Computed values

When the (10-11) face of Au3Sb2 (space group No. 164) (9.5 Å film) is calculated with DFT-PBEsol, the ⟨d_NN⟩ is 2.716 angstrom, the z_max − z_min of the slab's atomic positions is 7.258 angstrom and the shortest interatomic distance is 2.684 angstrom.
We ran DFT-PBEsol on a (101) film of Mg2PdSn2 (about 9 Å thick (on the ordered crystal's own axes), with Zn for the outermost Mg) and found that its ⟨d_NN⟩ is 2.675 angstrom, its out-of-plane distance between the outermost atoms is 7.770 angstrom and its distance from a substituent to the closest unsubstituted atom of the slab is 2.626 angstrom.
We ran DFT-PBEsol on the (100) face of Li2SrGeS4 (space group No. 121) (13.0 Å film) and found that its ⟨d_NN⟩ is 2.364 angstrom, its z_max − z_min of the slab's atomic positions is 12.56 angstrom and its shortest interatomic distance is 2.189 angstrom.
When the (11-20) face of Ir3Si2 (space group No. 164) (7.9 Å film) is calculated with DFT (r2SCAN), the ⟨d_NN⟩ is 2.373 angstrom, the z_max − z_min of the slab's atomic positions is 6.053 angstrom and the shortest interatomic distance is 2.352 angstrom.
When the (100) face of Rh3NiB2 (space group No. 12) (10.9 Å film) is calculated with DFT (r2SCAN), the ⟨d_NN⟩ is 2.089 angstrom, the z_max − z_min of the slab's atomic positions is 9.645 angstrom and the shortest interatomic distance is 2.042 angstrom.
We ran DFT (r2SCAN) on the (110) face of half-Heusler NbCoGe (14.0 Å film) and found that its ⟨d_NN⟩ is 2.401 angstrom, its z_max − z_min of the slab's atomic positions is 12.08 angstrom and its shortest interatomic distance is 2.329 angstrom.
We ran hybrid DFT (HSE06) on the (100) face of Cd3Hg2S3Se2 (space group No. 5) (18.8 Å film) and found that its ⟨d_NN⟩ is 2.503 angstrom, its z_max − z_min of the slab's atomic positions is 18.55 angstrom and its shortest interatomic distance is 2.298 angstrom.
We ran DFT (r2SCAN) on the (110) face of Zr2NbRh (space group No. 123) (4.7 Å film) and found that its ⟨d_NN⟩ is 2.682 angstrom, its z_max − z_min of the slab's atomic positions is 2.540 angstrom and its shortest interatomic distance is 2.656 angstrom.
When the (100) face of CdHg2ZnS4 (space group No. 121) (5.7 Å film) is calculated with hybrid DFT (HSE06), the ⟨d_NN⟩ is 2.331 angstrom, the z_max − z_min of the slab's atomic positions is 6.419 angstrom and the shortest interatomic distance is 2.290 angstrom.
We ran DFT-PBEsol on a (11-20) film of MoRuGe (about 8 Å thick (on the ordered crystal's own axes), with W for the outermost Ru) and found that its ⟨d_NN⟩ is 2.564 angstrom, its out-of-plane distance between the outermost atoms is 7.440 angstrom and its distance from a substituent to the closest unsubstituted atom of the slab is 2.610 angstrom.
When the (11-20) surface of Ti6Ta2Mo (space group P-3) (3.9 Å film) is calculated with DFT (r2SCAN), the ⟨d_NN⟩ is 2.577 angstrom, the z_max − z_min of the slab's atomic positions is 2.751 angstrom and the shortest interatomic distance is 2.409 angstrom.
We ran DFT (r2SCAN) on the (10-10) surface of MnSn (space group P6/mmm) (7.7 Å film) and found that its ⟨d_NN⟩ is 2.681 angstrom, its z_max − z_min of the slab's atomic positions is 6.590 angstrom and its shortest interatomic distance is 2.596 angstrom.